First-principles data

VNiSi [F-43m], neutral V interstitial, 24-atom cell, from the pure elements; optB86b-vdW (remark: doubtful: it includes the strain energy of another functional's geometry); defect formation enthalpy ΔH_f 0.23 eV